(101)-oriented alpha-cristobalite SiO2 with a silanol number of 4.9 OH/nm2 (all single silanols), reaction O-SiH3* + OH → O-SiH2* + H2O (hydrogen abstraction by a radical; following O-H* + SiH3(NiPr2) → O-SiH3* + HNiPr2; the grafted Si is bonded to one O of the surface), cell area 1.63 nm² / r2SCAN+rVV10 / calculated band gap of the thin slab before the reaction step (surface states included): 6.59 eV / calculated band gap of the thin slab after the reaction step (surface states included, any gas-phase product removed): 2.56 eV